According to HSE06 on r2SCAN geometries, an In atom (bonded to 6 O; 3.69 Å from the defect) at interstitial H (charge -1; as a hydroxyl; nearest metals In at 2.6 Å, Ga at 2.7 Å, In at 2.7 Å, In at 3.1 Å and Zn at 3.2 Å) in non-crystalline In–Ga–Zn oxide with [In]:[Ga]:[Zn] = 10:1:1 (remark: such values missed their lab check, which had only other elements; a learned potential made the glass; metals trap two of the electrons, and in HSE06 such forms are almost never as stable as charge +1; includes a lasting rearrangement of the glass) has a nuclear quadrupole interaction constant C_Q(¹¹⁵In) of 132 MHz.

At the LAK on r2SCAN geometries level, an In atom (bonded to 5 O; 3.43 Å from the defect) at interstitial H (charge +1; as a hydroxyl; nearest metals In at 2.7 Å, Zn at 2.8 Å, In at 2.8 Å, In at 3.1 Å and In at 3.1 Å) in a-InGaZnO4 model prepared by cooling at 270 K/ps (remark: such values missed their lab check, which had only other elements; a learned potential made the glass; includes a lasting rearrangement of the glass) shows a nuclear quadrupole interaction constant C_Q(¹¹⁵In) of 308 MHz.